Calculated properties

| crystal | case | functional | remark | shortest Al-C bond distance [Å] | longest Al–C bond length [Å] | distance from Al to the nearest surface As atom [Å] | longest Al–As bond length to the surface [Å] | height z (z = 0 at the top heavy atom of the adsorbate-free surface) [Å] |
|---|---|---|---|---|---|---|---|---|
| clean InAs(110) surface | Al atom (in C2H6Al; bonded to 2 C, and to 2 As of the surface) of the adsorbed product of the step AlMe3 → AlMe2* + Me*, coverage 0.64 per nm² | r2SCAN+rVV10 | the product may have lower forms | 1.95 | 1.98 | 2.57 | 2.70 | 1.3 |